{"formula": "O vacancy with added 2 H near the interface of amorphous Al2O3 on SnO(001)", "case": "2.7 Å into the SnO from interface 1", "xc": "HISS", "remark": "one site in one model; shallow levels aren't counted; the passivant doesn't stay bonded at the defect; includes a wider rearrangement of the stack", "stable defect charge at E_F − E_V = 0, with E_V that of SnO [e]": 3, "thermodynamically stable charge state at E_F = E_CBM in SnO [e]": 2}